Computed values

Within HISS, a Ga dangling bond (backed by two As and one O) with added F near the interface of Al2O3 on cation-terminated In0.5Ga0.5As(001) (In0.5Ga0.5As side of interface 2 with Al2O3 (lower In0.5Ga0.5As(001) face, cation-terminated), distance 0.3 Å) (remark: one site in one model; shallow levels aren't counted; a lower structure may be missing; the passivant also bonds to other atoms) is found to have an equilibrium defect charge state across the full band gap of In0.5Ga0.5As of 0.00 e.